Computed values

At the HSE06 hybrid DFT level, an Si vacancy containing added H near the interface of HfSiO₄ with the (001) face of Si (3.1 Å into the silicon from its upper (001) interface with HfSiO₄ (interface 1)) (remark: one site in one model; includes a wider rearrangement of the stack; the defect moves or rebonds away from this site; its depth differs with its charge; not checked against measurements) shows a binding energy referenced to interstitial hydrogen 7.9 Å inside the silicon (positive when bound, Fermi level at the silicon valence band edge) of 0.74 eV.